## otherwise clean AlAs(110), reaction SH* → S* + H* (decomposition of an adsorbed fragment; the group's H moves to a surface As atom that is three or more bonds from its site, and its S atom bonds to a surface Al atom that is two bonds from its site) at two bonded surface atoms (Al-SH and As-H), 1.36 nm² cell
r2SCAN+rVV10 results
remark: the saddle covers only part of the step; charges from the smooth valence density
Bader charge on the reacting Al atom in the transition state: 1.90 e
Bader charge on the reacting As atom in the transition state: -1.84 e
Bader charge on the reacting S atom in the transition state: -0.77 e
Bader charge on the reacting H atom in the transition state: 0.01 e

## pristine AlN(10-10), reaction B(C2H5)3(g) → B(C2H5)2* + C2H5* (dissociative adsorption; B(C2H5)2 goes to the N atom and C2H5 to the Al atom) at two top atoms that face each other across a trough (bare Al and bare N), 1.23 nm² surface cell
r2SCAN+rVV10 results
remark: charges from the smooth valence density
Bader charge on the reacting Al atom in the transition state: 2.38 e
Bader charge on the reacting N atom in the transition state: -2.36 e
Bader charge on the reacting B atom in the transition state: 1.96 e
Bader charge on the reacting C atom in the transition state: -0.62 e